DFT results

Crystal & Symmetry & System & Theory & Remark & Result \\
\hline
NiAuPd$_{3}$Al & P$\bar{6}$m2, hexagonal & - & TASK & doubtful & density of states within about 0.2 eV of the Fermi level 0.350 states/eV per atom \\
Hf$_{2}$FeIr$_{3}$ & Cmmm, orthorhombic & -0.75% [001] uniaxial strain & DFT-LDA & - & density of states within about 0.2 eV of the Fermi level 0.834 states/eV per atom; spin polarisation near the Fermi level -39.75 %; largest spin moment on one atom 1.823 μB \\